DFT results

With TASK, we obtain for a Ga vacancy near the interface of Al2O3 on As-terminated In0.5Ga0.5As(001) (2.4 Å into the In0.5Ga0.5As from interface 2, the lower As-terminated (001) face of In0.5Ga0.5As against Al2O3, at a site bonded to 4 As) (remark: one site in one model; a metastable level in HSE06; not converged with the cell's size; the same calculation in HSE06 missed its lab check) a transition level above valence band of In0.5Ga0.5As (-2/-3) of 0.41 eV.